Calculated properties

Calculations on BaGa2Sn3 (space group P6/mmm) with r2SCAN yield an optical reflectivity R at 450 nm of 74 %, an optical reflectivity R at 550 nm of 77 %, an optical reflectivity R at 633 nm of 78 % and an optical reflectivity R at 650 nm of 78 %.
With r2SCAN, we obtain for ThMgHg (space group P-62m) a volume of 25.7 A^3/atom.
With r2SCAN+rVV10, we obtain for Al2Cl8Hg (space group C2/c) an Al-site Vzz of -1.76 ×10²¹ V/m², a ηQ(Al) of 0.21, a magnitude of CQ(Al) of 6.23 MHz and a highest nuclear quadrupole resonance frequency of aluminum of 1.85 MHz.
Calculations on In3La3Rh2 (space group C2/m) with r2SCAN yield a worst-axis resistivity scaling figure of merit ρ0 × λ of 37.6 ×10⁻¹⁶ Ω m².
With r2SCAN, we obtain for CuMg3PdPtY3 (space group P-6) a bare plasma frequency ωpl of 3.59 eV, a vF,rms of 3.72 ×10⁵ m/s, a figure of merit ρ0λ of 15.9 ×10⁻¹⁶ Ω m², a lowest plasma frequency ωp of 2.79 eV, a maximum Drude plasma frequency of 4.81 eV and a ρ × λ (best axis) of 8.83 ×10⁻¹⁶ Ω m².
With r2SCAN+rVV10, we obtain for Na3Sc2TiTe6 (space group C2/m) an electron band mass of 1.90 m0.
Calculations on Ba2Ti6O13 (space group C2/m) with HSE06 yield a calculated min. direct gap of 1.47 eV.
Calculations on Ag2AuCa4Zn (space group R-3m) with r2SCAN yield a ⟨q_Bader⟩(Ca) of 1.34 e, a ⟨q_Bader⟩(Ag) of -1.28 e, a ⟨q_Bader⟩(Au) of -1.65 e and a ⟨q_Bader⟩(Zn) of -1.15 e.